{"formula": "clean W(110) surface", "case": "surface W atom (bonded to 10 W, and to O and C of the adsorbate; 0.1 Å above the adsorbate-free surface's top heavy atom; one of 2 alike) beside reacted CO2 (split into CO (on W) and O (on W)), coverage 0.88 × 10¹⁴ cm⁻²", "xc": "r2SCAN+rVV10", "remark": "other products may be lower", "smallest bonded W–W distance [angstrom]": 2.65, "largest bond length d(W–W) [angstrom]": 3.21, "tungsten–oxygen bond distance to the adsorbate [angstrom]": 2.18, "tungsten–carbon bond distance to the adsorbate [angstrom]": 2.20}